Calculated properties

Ag3Au4Mn2 (C2/m, no. 12) was studied in HISS, where its magnetization M equals 1.0 Bohr magnetons per atom.

Ba2MnSe4 (Fmmm, no. 69) (-2% uniaxial strain along [100]) was studied in r2SCAN (remark: not the ground state), where its magnetization M equals 0.0 Bohr magnetons per atom.